- I4/mmm SrGa4(101) covered by P21/m Ir4Si5(001): r²SCAN+rVV10 ideal work of separation 2.41 J/m^2, shortest distance across the interface 2.54 Å, contact potential difference V_CPD 0.54 eV
- P-4m2 InGaSb2(001) [zincblende (100)]/P-4m2 HgCdTe2(001) [zincblende (100)] heterojunction, lattice match 2: r²SCAN+rVV10 with HSE06 band edges (remark: not checked against measurements) VBO (InGaSb2 relative to HgCdTe2) 0.31 eV, CBO (InGaSb2 relative to HgCdTe2) -0.01 eV
- junction between Zn0.9375Hg0.0625Se and gallium arsenide grown on GaAs(110): HSE06 + SOC VBO (Zn0.9375Hg0.0625Se relative to GaAs) -0.821 eV, calculated band gap of Zn0.9375Hg0.0625Se 2.078 eV, calculated band gap of GaAs 1.304 eV
- V2B3 contact to Cd2SeTe(001): DFT-r2SCAN areal energy density of the interface 1.83 J/m^2
- lead(111) in contact with titanium nitride (001): r²SCAN+rVV10 ideal work of separation 0.94 J/m^2, adhesion work (no more than twice the surface energy of the metal) 0.93 J/m^2, wetting angle 0 degrees
- junction between Ga0.5625In0.4375As and Ga0.125In0.875P grown on InP(001): HSE06 + SOC CBO (Ga0.125In0.875P relative to Ga0.5625In0.4375As) 0.307 eV, VBO (Ga0.5625In0.4375As relative to Ga0.125In0.875P) 0.410 eV, calculated band gap of Ga0.5625In0.4375As 0.627 eV, calculated band gap of Ga0.125In0.875P 1.345 eV
- CaAu5 contact to boron arsenide (110): DFT-r2SCAN areal energy density of the interface 0.66 J/m^2
- Zn0.9375Mg0.0625Se/Ge on GaAs(110): HSE06 + SOC (remark: this method failed a lab check: barrier for electrons) CBO (Ge relative to Zn0.9375Mg0.0625Se) -0.049 eV
- Pm-3m ErMg(100) on P-3m1 HfS2(0001): r²SCAN+rVV10 (remark: this method failed a lab check: work of separation) ideal work of separation 2.29 J/m^2
- C2/c calcium dialuminate (100)/P42/mnm nickel fluoride (101) heterojunction: r²SCAN+rVV10 with HSE06 band edges VBO (CaAl4O7 relative to NiF2) 0.37 eV, CBO (CaAl4O7 relative to NiF2) 0.26 eV
- P-3m1 lanthanum oxide (0001)/P63/mmc indium monoselenide (0001) heterojunction: r²SCAN+rVV10 with HSE06 band edges VBO (La2O3 relative to InSe) -0.32 eV, CBO (La2O3 relative to InSe) 3.84 eV
- Ga in place of Si at the interface of SiO2 on Si(001), model with a dimer, 1.69×10¹⁴ per cm²: DFT-HSE06 (remark: a nearly equal site gives another shift; an idealized interface; this method failed its lab check) segregation energy from bulk Si -0.09 eV